[HSE06] AuCoSr4 [P4/mmm]: net magnetization = 0.30 Bohr magnetons per atom